We ran HSE06-D3(BJ)//r2SCAN+rVV10 with a ωB97M-V cluster correction on the etch step (*O)SiF3 + CH3F(g) → *OCH3 + SiF4(g) (CH3F breaking the last Si-O back bond; once the site has reacted with 1 HF) on fluorine-terminated (0001) surface of α-quartz SiO$_{2}$ (9.7 F atoms per nm²) (lateral cell size: 1.44 nm²) (remark: not checked against measurements) and found that its adsorption energy before reaction (negative if bound) is -0.21 eV. We ran harmonic transition-state theory on r2SCAN+rVV10//rev-vdW-DF2 on the reaction Ir(MeCp)(cod)* → Ir(cyclo[CCH2CH2CHCHCH2CH2CH])(MeCp)* + H* on Ir(211) precovered with 7.7 NH per nm² (1.82 nm² cell, cod: 1,5-cyclooctadiene) (remark: the same calculation in rev-vdW-DF2 missed its lab check on clean surfaces' barriers; DFT didn't follow the whole path; may be too fast, as any rise to the separated fragments isn't counted) and found that its log10 of the forward rate constant in s⁻¹ (200 °C) is 6.8, its log10 of the forward rate constant in s⁻¹ (300 °C) is 7.1 and its log10 of the forward rate constant in s⁻¹ (400 °C) is 7.4. When an O atom (bonded to 2 In and 1 Ga; 3.01 Å from the defect) at an O vacancy (charge +2; the missing O was bonded to 4 In; nearest metals In at 2.3 Å, In at 2.5 Å, In at 2.5 Å, In at 3.1 Å and In at 3.6 Å) in amorphous In-Ga-Zn oxide (In:Ga:Zn = 10:1:1) is calculated with HSE06 on r2SCAN geometries (remark: such values missed their lab check; a learned potential made the glass), the quadrupole coupling C_Q of ¹⁷O is 4.47 MHz. We ran harmonic transition-state theory on RPBE//rev-vdW-DF2 on the surface reaction SiH(CH$_{3}$)$_{3}$(ads) → SiH(CH$_{3}$)$_{2}$(ads) + CH$_{3}$(ads) on Mo(110) at an initial CH$_{3}$ coverage of 7.1 nm⁻² (periodic surface cell of 1.12 square nanometres) (remark: the layer rearranges into a higher form than its reference, and a lower one may exist; only an estimate, as no saddle converged; may be too fast, as any rise to the separated fragments isn't counted; the reactant is unbound in this method, so this means little) and found that its log10 of the forward rate constant in s⁻¹ (200 °C) is -26.8, its log10 of the forward rate constant in s⁻¹ (300 °C) is -20.5 and its log10 of the forward rate constant in s⁻¹ (400 °C) is -16.0. We ran r2SCAN+rVV10//rev-vdW-DF2 on the decomposition of surface-bound COOH to surface-bound CO$_{2}$ and H on Si-terminated ZrSi$_{2}$(021) (c < a < b) (remark: the same calculation in rev-vdW-DF2 missed its lab check) and found that its activation barrier from the adsorbed reactant is 0.77 eV. We ran LDA on r2SCAN+rVV10 geometries on an isolated slab with 6 metal-atom layers built from bulk P21/c ZrO$_{2}$ in the ($\bar{1}$11) orientation (clean surfaces, 2 Dy substituting for Zr and 1 O vacancy per 44 Å² cell, dopants in the surface cation layer) (remark: the same calculation in r2SCAN+rVV10 missed its lab check) and found that its segregation energy from the film's middle (negative if favorable) is -0.951 eV per Dy. When a Zn atom (with a share of the trapped electrons; neighbours O at 2.03 and 2.05 Å; nearest metal Zn at 2.64 Å; 2.63 Å from the defect) at interstitial H (charge -1; as a hydroxyl; nearest metals Zn at 2.4 Å, Zn at 2.6 Å, Zn at 2.6 Å, Zn at 2.6 Å and Zn at 2.7 Å) in amorphous Ga-Zn oxide (Ga:Zn = 1:2) is calculated with r2SCAN ΔSCF (remark: not checked against measurements; a learned potential made the glass; metals trap two of the electrons, and in HSE06 such forms are almost never as stable as charge +1; includes a lasting rearrangement of the glass; without the cell's charged background, about 0.2 eV higher per unit of positive charge), the core-level Zn 2p binding-energy shift (relative to its element's mean in the defect-free film) is 0.33 eV. When the reaction Cu(dmap)2(g) + 2 [Al(CH3)2Cl]2(g) → Cu(s) + 2 Al(dmap)(CH3)2(g) + 2 Al(CH3)Cl2(g) + 2 CH3(g) (dmap: 1-dimethylamino-2-propoxide) is calculated with RPBE//rev-vdW-DF2 (remark: this method missed its lab check, putting depositions too far uphill), the electronic reaction energy is 1.28 eV, the reaction free energy with each gas at 1 bar (200 °C) is -1.17 eV, the reaction free energy with each gas at 1 bar (300 °C) is -1.62 eV and the reaction free energy with each gas at 1 bar (400 °C) is -2.07 eV.